Within EAM (force field), cubic TaCo<sub>2</sub>Al (space group Fm-3m, #225) (+1% (001) biaxial strain, out-of-plane dimension fixed) is found to have an E<sub>strain</sub> of 2.181 meV per atom and an average in-plane stress (tensile positive) of 2.454 GPa.
tetragonal In<sub>4</sub>SbSe<sub>3</sub> (space group I4/mmm, #139) (+1% (001) biaxial strain, out-of-plane dimension fixed) was studied in PET-OMAD-S (machine-learned potential), where its E<sub>strain</sub> equals 1.989 meV per atom and its average in-plane stress (tensile positive) equals 1.223 GPa.
monoclinic Nb<sub>2</sub>Sn<sub>3</sub>S<sub>10</sub> (space group C2/m, #12) (+4.5% shear, axes [010] and [100]) was studied in PET-OMat-S+D3(BJ) (machine-learned potential), where its E<sub>strain</sub> equals 4.930 meV per atom and its shear stress τ equals 1.899 GPa.
Within DFT-PBEsol, orthorhombic lead sulfide (space group Amm2, #38) (ε<sub>biax</sub> = +0.5% in the (001) plane) is found to have an E<sub>strain</sub> of 0.103 meV per atom and an average in-plane stress (tensile positive) of 0.158 GPa.